Crystal	Symmetry	Case	Functional	Energy relative to the P3m1 order with 12% unlike pairs [meV/atom]
CrMoN2	P3m1	ordered P3m1 structure with 19% unlike-atom pairs	MACE-MPA-0 (machine-learned potential)	5.039